DFT results

Ac2(CN2)S2 in C2/m was studied in r2SCAN, where its mean net atomic charge of Ac from Bader analysis equals 2.18 e, its mean net atomic charge of C from Bader analysis equals 1.73 e, its mean net atomic charge of N from Bader analysis equals -1.66 e and its mean net atomic charge of S from Bader analysis equals -1.38 e. Within r2SCAN+rVV10, Sb in Pm-3m is found to have a mean net atomic charge of Sb from Bader analysis of 0.00 e. NaAcF4 in P4/mmm was studied in r2SCAN, where its mean net atomic charge of Na from Bader analysis equals 0.92 e, its mean net atomic charge of Ac from Bader analysis equals 2.47 e and its mean net atomic charge of F from Bader analysis equals -0.85 e. Mn2Al in I4/mmm was studied in r2SCAN, where its mean net atomic charge of Mn from Bader analysis equals -0.27 e and its mean net atomic charge of Al from Bader analysis equals 0.54 e. ThPtAl in P-62m was studied in r2SCAN, where its mean net atomic charge of Th from Bader analysis equals 1.73 e, its mean net atomic charge of Pt from Bader analysis equals -2.77 e and its mean net atomic charge of Al from Bader analysis equals 1.05 e. Within r2SCAN, Tb5Tl3 in I4/mcm is found to have a mean net atomic charge of Tb from Bader analysis of 1.24 e and a mean net atomic charge of Tl from Bader analysis of -2.06 e. Cd(PF6)Cl in P1 was studied in r2SCAN+rVV10, where its mean net atomic charge of Cd from Bader analysis equals 1.41 e, its mean net atomic charge of P from Bader analysis equals 3.99 e, its mean net atomic charge of Cl from Bader analysis equals -0.53 e and its mean net atomic charge of F from Bader analysis equals -0.81 e. phase Pi (Al3Si2O7(OH)3) was studied in r2SCAN, where its mean net atomic charge of Al from Bader analysis equals 2.60 e, its mean net atomic charge of H from Bader analysis equals 0.64 e, its mean net atomic charge of Si from Bader analysis equals 3.33 e and its mean net atomic charge of O from Bader analysis equals -1.64 e.